DFT results

Formula; Symmetry; Functional; Result
Ba2CdUO6; Fm-3m; r2SCAN shifted to the HSE06 gap; "direct absorption edge (α = 10 μm⁻¹) 5.27 eV; direct absorption coefficient at 589 nm 0.00 per μm; photovoltaic efficiency limit of a 0.5 μm film from direct optical transitions 0.0 %"
ZrTi2As; Cmcm; DFT-r2SCAN; "Zr 4d projected DOS at the Fermi level (states/eV per Zr atom) 0.54; Ti 3d projected DOS at the Fermi level (states/eV per Ti atom) 0.94; As 4s projected DOS at the Fermi level (states/eV per As atom) 0.009; As 4p projected DOS at the Fermi level (states/eV per As atom) 0.045"
PbAsO2F; Cmcm; r2SCAN shifted to the HSE06 gap; "direct absorption edge (α = 1 μm⁻¹) 3.26 eV; calculated E_onset − Eg 0.03 eV; direct absorption edge (α = 10 μm⁻¹) 4.63 eV; direct absorption coefficient at 589 nm 0.00 per μm; photovoltaic efficiency limit of a 0.5 μm film from direct optical transitions 2.4 %"
Ta2NbSe6; C2/m; r2SCAN+rVV10; interband ε2 averaged over 800–2500 nm 14
monoclinic Sr2Y3Sn4; P21/c, #14; DFT-r2SCAN; V/N 30.9 Å3/atom
FeIn2TiO6; P1; r2SCAN+U shifted to the HSE06 gap; "refractive index at 39° from [001] at a wavelength of 589 nm 2.24; refractive index at 589 nm in a direction 34° from the a axis 2.34; refractive index at 52° from [001] at a wavelength of 589 nm 2.35"
TiTa4W5; P4/mmm; DFT-r2SCAN; "closest Ti–W contact distance 2.77 Å; closest Ta–W contact distance 2.78 Å"
tetragonal AgSn4Se5; I4/m, #87; r2SCAN+rVV10; "interband contribution to ε2 at 3 eV 19; interband contribution to ε2 at 5 eV 5.7"
monoclinic VO2Te; C2/m, #12; r2SCAN+U; "magnitude of the V spin magnetic moment with spin-orbit coupling 1.81 Bohr magnetons; total spin magnetic moment with spin-orbit coupling 2.34 μB per formula unit"
Ru4Al3B2; P4/mmm; DFT-r2SCAN; "ωp 3.31 eV; root mean square (RMS) electron velocity on the Fermi surface 4.50 ×10⁵ m/s; λ × ρ0 22.2 ×10⁻¹⁶ Ω m²; smallest intraband plasma frequency 2.79 eV; plasma frequency along the direction where it is highest 4.15 eV; best-axis ρλ 13.9 ×10⁻¹⁶ Ω m²"
cubic Mn2CrSi; Fm-3m, #225; r2SCAN+SOC; spin magnetisation 0.84 T
tetragonal La2YPt3Ge4; P-4m2, #115; DFT-r2SCAN; "La 5d projected DOS at the Fermi level (states/eV per La atom) 0.34; La 4f projected DOS at the Fermi level (states/eV per La atom) 0.080; Y 4d projected DOS at the Fermi level (states/eV per Y atom) 0.43; Pt 5d projected DOS at the Fermi level (states/eV per Pt atom) 0.24; Ge 4s projected DOS at the Fermi level (states/eV per Ge atom) 0.057; Ge 4p projected DOS at the Fermi level (states/eV per Ge atom) 0.28"
orthorhombic Ca6Pd5Pt; Cmmm, #65; DFT-r2SCAN; "Ca 3d projected DOS at the Fermi level (states/eV per Ca atom) 0.25; Pd 4d projected DOS at the Fermi level (states/eV per Pd atom) 0.14; Pt 5d projected DOS at the Fermi level (states/eV per Pt atom) 0.17"
BaAu3In; Cmcm; DFT-r2SCAN; "Ba 5d projected DOS at the Fermi level (states/eV per Ba atom) 0.48; Au 5d projected DOS at the Fermi level (states/eV per Au atom) 0.051; In 5s projected DOS at the Fermi level (states/eV per In atom) 0.088; In 5p projected DOS at the Fermi level (states/eV per In atom) 0.55"
tetragonal Rb2KMnF6; I4/m, #87; DFT-HSE06; max abs(m) in Mn atomic spheres 3.30 Bohr magnetons
KSb2O4H2Te2; R-3; DFT-r2SCAN; "mn* parallel to the (001) plane 0.64 m0; me*[001] 0.76 m0"